Q: What does transition-state theory on HSE06-D3(BJ)//r2SCAN+rVV10 give for the reaction Ru(tmm)(CO)3 → Ru(tmm)(CO)2* + CO (Ru(tmm)(CO)3 = tricarbonyl(trimethylenemethane)ruthenium) at a full inhibitor layer of 1,2,4-triazole (bound by triazole + NH2* → C2H2N3* + NH3; 3.4 per nm²), less one molecule per cell, on a-Si3N4 with 4.3 NH2/nm² and 4.3 NH/nm² (cell footprint 1.16 nm², gas pressure set to 10 Pa) (remark: not checked against measurements; its edge-sharing tetrahedra may be unusually reactive; one patch of a glass that a learned potential made; the slab has a lower form; with estimated vibrations)?
A: The log10 of the net rate per site in s⁻¹ at 150 °C, ignoring competing reactions is -15.4, the log10 of the net rate per site in s⁻¹ at 250 °C, ignoring competing reactions is -12.5 and the log10 of the net rate per site in s⁻¹ at 350 °C, ignoring competing reactions is -10.5.

Task: estimate the transition-state theory on r2SCAN+rVV10 result for the reaction Hf(NEtMe)4 → C12H31HfN4* + H* (by C-H scission; Hf(NEtMe)4 = tetrakis(ethylmethylamido)hafnium) at a full inhibitor layer of pyridine (bound by pyridine → pyridine*; 2.5 per nm²) on clean (0001) surface of ruthenium (cell footprint 1.57 nm², gas pressure set to 10 Pa) (remark: not checked against measurements; assumes that the H is carried off; the inhibitors move aside, over an unknown barrier; with estimated vibrations).
Answer: log10 of the net rate per site in s⁻¹ at 150 °C, ignoring competing reactions -5.8, log10 of the net rate per site in s⁻¹ at 250 °C, ignoring competing reactions -6.0 and log10 of the net rate per site in s⁻¹ at 350 °C, ignoring competing reactions -6.1

Task: estimate the transition-state theory on ωB97M-V//r2SCAN+rVV10 result for the reaction O-H* + HfCl4 → O-HfCl3* + HCl at a full inhibitor layer of HCOOH (bound by HCOOH + OH* → CHO2* + H2O; 4.1 per nm²), less one molecule per cell, on a-SiO2 (4.1 OH/nm²) (cell footprint 1.45 nm², gas pressure set to 10 Pa) (remark: not checked against measurements; one patch of a glass that a learned potential made; the slab has a lower form; with estimated vibrations).
Answer: log10 of the net rate per site in s⁻¹ at 150 °C, ignoring competing reactions 4.2, log10 of the net rate per site in s⁻¹ at 250 °C, ignoring competing reactions 4.1 and log10 of the net rate per site in s⁻¹ at 350 °C, ignoring competing reactions 4.0

Task: estimate the transition-state theory on HSE06-D3(BJ)//r2SCAN+rVV10 result for the reaction Ru(tmm)(CO)3 → Ru(tmm)(CO)2* + CO (Ru(tmm)(CO)3 = tricarbonyl(trimethylenemethane)ruthenium) at a full inhibitor layer of acetic acid (bound by AcOH + OH* → C2H3O2* + H2O; 5.6 per nm²) on Cu2O(100) with 5.6 bridging OH/nm² (model of native copper oxide) (cell footprint 1.43 nm², gas pressure set to 10 Pa) (remark: not checked against measurements; a surface atom is drawn up, over an unknown barrier; from a constrained structure, not a true saddle; its electronic state is in doubt; the final products' energy is unknown; with estimated vibrations).
Answer: log10 of the net rate per site in s⁻¹ at 150 °C, ignoring competing reactions -66.2, log10 of the net rate per site in s⁻¹ at 250 °C, ignoring competing reactions -53.8 and log10 of the net rate per site in s⁻¹ at 350 °C, ignoring competing reactions -45.3

Q: What does transition-state theory on rev-vdW-DF2//r2SCAN+rVV10 give for the reaction EtSH → SEt* + H* (by S-H scission; EtSH = ethanethiol) on clean (111) surface of copper (cell footprint 0.88 nm², gas pressure set to 10 Pa) (remark: this method missed its lab check on sticking probabilities; assumes that the H is carried off)?
A: The log10 of the net rate per site in s⁻¹ at 150 °C, ignoring competing reactions is 4.3, the log10 of the net rate per site in s⁻¹ at 250 °C, ignoring competing reactions is 3.9, the log10 of the net rate per site in s⁻¹ at 350 °C, ignoring competing reactions is 3.5 and the log10 of the net rate per site in s⁻¹ at 450 °C, ignoring competing reactions is 3.2.

Q: What does transition-state theory on optB88-vdW//r2SCAN+rVV10 give for the reaction O-H* + HfCp2Me2 → O-Hf(C5H5)Me2* + CpH (HfCp2Me2 = bis(cyclopentadienyl)dimethylhafnium) on a-HfO2 (6.7 OH/nm²) (cell footprint 1.19 nm², gas pressure set to 10 Pa) (remark: r2SCAN+rVV10 missed its lab check on sticking probabilities; one patch of a glass that a learned potential made; with estimated vibrations)?
A: The log10 of the net rate per site in s⁻¹ at 150 °C, ignoring competing reactions is -3.4, the log10 of the net rate per site in s⁻¹ at 250 °C, ignoring competing reactions is -2.5, the log10 of the net rate per site in s⁻¹ at 350 °C, ignoring competing reactions is -2.5 and the log10 of the net rate per site in s⁻¹ at 450 °C, ignoring competing reactions is -2.5.

Q: What does transition-state theory on optB88-vdW//r2SCAN+rVV10 give for the reaction Hf(OtBu)4 → C16H35HfO4* + H* (by C-H scission; Hf(OtBu)4 = tetrakis(tert-butoxo)hafnium) at a full inhibitor layer of acetic acid (bound by AcOH → C2H3O2* + ½ H2; 7.4 per nm²) on bare W(110) (1.48 nm² cell, gas at 10 Pa) (remark: not checked against measurements; from a constrained structure, not a true saddle; the final products' energy is unknown; the inhibitors move aside, over an unknown barrier; with estimated vibrations)?
A: The log10 of the net rate per site in s⁻¹ at 150 °C, ignoring competing reactions is -59.9, the log10 of the net rate per site in s⁻¹ at 250 °C, ignoring competing reactions is -49.9 and the log10 of the net rate per site in s⁻¹ at 350 °C, ignoring competing reactions is -43.0.

Task: estimate the transition-state theory on ωB97M-V//r2SCAN+rVV10 result for the reaction O-H* + MoO2Cl2 → O-MoO2Cl* + HCl at a full inhibitor layer of iodoethane (bound by EtI + H* → C2H5* + HI; 4.5 per nm²), less one molecule per cell, on a-Al2O3 (7.2 OH/nm²) (cell footprint 1.11 nm², gas pressure set to 10 Pa) (remark: not checked against measurements; one patch of a glass that a learned potential made; the slab has a lower form; with estimated vibrations).
Answer: log10 of the net rate per site in s⁻¹ at 250 °C, ignoring competing reactions 3.2, log10 of the net rate per site in s⁻¹ at 400 °C, ignoring competing reactions 2.3 and log10 of the net rate per site in s⁻¹ at 550 °C, ignoring competing reactions 1.8

Q: What does transition-state theory on rev-vdW-DF2//r2SCAN+rVV10 give for the reaction MoO2(acac)2 → C10H13MoO6* + H* (by C-H scission; MoO2(acac)2 = bis(acetylacetonato)dioxomolybdenum) at a full inhibitor layer of aniline (bound by aniline → C6H6N* + ½ H2; 2.6 per nm²) on clean (110) surface of molybdenum (cell footprint 1.54 nm², gas pressure set to 10 Pa) (remark: not checked against measurements; a product has no bond to the surface, and might desorb; assumes that the H is carried off; with estimated vibrations)?
A: The log10 of the net rate per site in s⁻¹ at 150 °C, ignoring competing reactions is -9.7, the log10 of the net rate per site in s⁻¹ at 250 °C, ignoring competing reactions is -8.9 and the log10 of the net rate per site in s⁻¹ at 350 °C, ignoring competing reactions is -8.3.

Q: What does transition-state theory on optB88-vdW//r2SCAN+rVV10 give for the reaction Ru(tmm)(CO)3 → Ru(tmm)(CO)2* + CO* (Ru(tmm)(CO)3 = tricarbonyl(trimethylenemethane)ruthenium) at a full inhibitor layer of benzotriazole (bound by benzotriazole → C6H4N3* + ½ H2; 5.0 per nm²), less one molecule per cell, on pristine TiN(100) (cell footprint 1.78 nm², gas pressure set to 10 Pa) (remark: not checked against measurements; a higher saddle may lie on the way; from a constrained structure, not a true saddle; the product can fall back, so it assumes a further step that takes 1 s; with estimated vibrations)?
A: The log10 of the net rate per site in s⁻¹ at 150 °C, ignoring competing reactions is -33.3, the log10 of the net rate per site in s⁻¹ at 250 °C, ignoring competing reactions is -27.8 and the log10 of the net rate per site in s⁻¹ at 350 °C, ignoring competing reactions is -25.4.

Task: estimate the transition-state theory on optB88-vdW//r2SCAN+rVV10 result for the reaction O-H* + Hf(NMe2)4 → O-Hf(NMe2)3* + HNMe2 (Hf(NMe2)4 = tetrakis(dimethylamido)hafnium) at a full inhibitor layer of acetic acid (bound by AcOH + OH* → C2H3O2* + H2O; 4.1 per nm²), less one molecule per cell, on amorphous MoO3 with 4.1 OH/nm² (model of the native oxide on Mo) (cell footprint 1.46 nm², gas pressure set to 10 Pa) (remark: not checked against measurements; a structure isn't fully relaxed; from a constrained structure, not a true saddle; its electronic state is in doubt; one patch of a glass that a learned potential made; the reference layer relaxed to a lower form; the true top may be higher; with estimated vibrations).
Answer: log10 of the net rate per site in s⁻¹ at 150 °C, ignoring competing reactions 4.1, log10 of the net rate per site in s⁻¹ at 250 °C, ignoring competing reactions 4.1 and log10 of the net rate per site in s⁻¹ at 350 °C, ignoring competing reactions 4.0